When TiS2 (space group R-3m) is calculated with r2SCAN+rVV10, the exfoliation energy is 19.8 meV/Å², the exfoliation energy is 66 meV/atom, the exfoliation energy from a better stacking is 21.3 meV/Å² and the layer ionisation energy is 6.08 eV.